r2SCAN run on interstitial O near the interface of SiO2 on the polar faces of Al0.25Ga0.75N, 0.4 Å into the amorphous SiO2 from interface 2, the N face, (000-1), of Al0.25Ga0.75N against SiO2, bonded to 1 N + 1 Si at charge +1, bonded to 1 Al + 1 Ga + 1 Si at charge -2 (remark: one site in one model; includes a wider rearrangement of the stack; the same calculation in HSE06 missed its lab check) finished: effective correlation energy U (charge 0) = 2.36 eV
r2SCAN run on Hf_Si near the HfO2/Si(001) interface, 1.3 Å into the Si from interface 2, the lower (001) face of Si against HfO2, at a site bonded to 4 Si (remark: one site in one model; includes a wider rearrangement of the stack; not converged with the cell's size; its depth differs with its charge) finished: effective correlation energy U (charge +1) = -0.82 eV
HISS run on O-on-C substitutional center near the interface of SiO2 with the polar basal planes of 4H-SiC, a-SiO2/4H-SiC(000-1) C-face, interface 2, 0.1 Å into the a-SiO2, site bonded to 4 Si (remark: one site in one model; the same calculation in HSE06 missed its lab check) finished: effective correlation energy U (charge +1) = 0.17 eV
HSE06 (relaxed in HSE06) run on self-trapped holes (a peroxide at charge +2) in amorphous InGaZnO4 (cooled at 270 K/ps), on atoms within a few Å of an O site at the top of the valence band, originally bonded to Zn at 1.94 Å, Zn at 1.99 Å, Zn at 2.00 Å, In at 2.22 Å (remark: a learned potential made the glass; not checked against measurements, and a related check on crystals missed; one site in one model; includes a lasting rearrangement of the glass) finished: effective correlation energy U = -0.55 eV
HSE06 run on In vacancy near the interface of HfO2 on In-terminated InAs(001), in InAs, 0.2 Å from HfO2/InAs interface 2, lower cation-terminated InAs(001) face, site coordinated by 2 As and 3 O (remark: one site in one model; includes a wider rearrangement of the stack; the defect moves or rebonds away from this site; not converged with the cell's size; this method missed its lab check) finished: effective correlation energy U (charge -2) = 0.02 eV
TASK run on interstitial O near the interface of amorphous SiO2 on amorphous InGaZnO4 (model 2), 6.3 Å into the amorphous InGaZnO4 from interface 2, bonded to 1 Ga + 1 In + 1 Zn at charge +2, bonded to 1 Ga + 1 In + 1 Zn at charge -2 (remark: one site in one model; the defect moves or rebonds away from this site; not converged with the cell's size; its depth differs with its charge; the same calculation in HSE06 missed its lab check) finished: effective correlation energy U (charge -1) = -0.22 eV
HISS run on oxygen interstitial defect in amorphous In-Ga-Zn oxide of metal composition In:Ga:Zn = 2:1:3, at a site where it rests at charge 0 as a peroxide ion, with O bonded to Zn at 1.98 Å, Zn at 2.06 Å, Zn at 2.07 Å, and O bonded to Zn at 1.92 Å, In at 2.20 Å (remark: a learned potential made the glass; not checked against measurements, and a related check on crystals missed; a single hole may be bound too weakly; one site in one model) finished: effective correlation energy U = -0.93 eV
HSE06 run on nitrogen incorporated in place of oxygen in an amorphous Ga-Zn-O network (Ga-to-Zn ratio of 1 to 1), 3-fold O site, pre-defect distances 1.86/1.87 Å to Ga and 1.93 Å to Zn (remark: a learned potential made the glass; not checked against measurements, and a related check on crystals missed; a single hole may be bound too weakly; one site in one model) finished: effective correlation energy U = 0.78 eV
HISS run on V_Ga close to the coherent In0.5Ga0.5As/InP(001) heterointerface, In0.5Ga0.5As strained to InP, 5.2 Å into the In0.5Ga0.5As from interface 1, site bonded to 4 As (remark: one site in one model; a broken-symmetry spin state; the same calculation in HSE06 missed its lab check) finished: effective correlation energy U (charge -2) = 0.24 eV
HSE06 run on an O vacancy near the interface of amorphous Al2O3 on β-Ga2O3(-201), 3.1 Å into the amorphous Al2O3 from interface 1, at a site bonded to 3 Al (remark: one site in one model; a lower structure may be missing; this method missed its lab check) finished: effective correlation energy U (charge +1) = -0.87 eV
HISS run on H interstitial close to the Si(111)/Si3N4 interface, 2.4 Å into Si from interface 2, 1 Si bonds at q = +1, 1 Si bonds at q = -1 (remark: one site in one model; the same calculation in HSE06 missed its lab check) finished: effective correlation energy U (charge 0) = -0.61 eV
HISS run on Hf-site In near the a-HfO2/a-In3GaZn2O8 interface, d = 1.2 Å from interface 2 into a-HfO2, local coordination 6 × O (remark: one site in one model; involves a charge at which the stack's own anions bond to each other; the same calculation in HSE06 missed its lab check) finished: effective correlation energy U (charge 0) = -0.63 eV